DFT results

Within PBEsol+DMFT, the NiAgF2 (11-20) surface [R-3m] (5.8-Å-thick slab) is found to have a largest lasting moment of a d shell in the paramagnet of 1.940 μB and a largest instantaneous moment of a d shell of 1.956 μB.
Within HSE, Nb7Ir6 [R-3m] is found to have a computed band gap of 0.00 eV.
A (100) film of Rb2CdF2Cl2 (about 9 Å thick (on the ordered crystal's own axes), with Cu for the outermost Cd) was studied in GGA-PBEsol (remark: doubtful), where its magnetic moment equals 0.07 μB per atom.
Within r2SCAN+SOC, the BaAg2In2 (100) surface [P4/nmm] (9.5-Å-thick slab) is found to have a density of states within about 0.2 eV of the Fermi level of 0.726 states/eV per atom.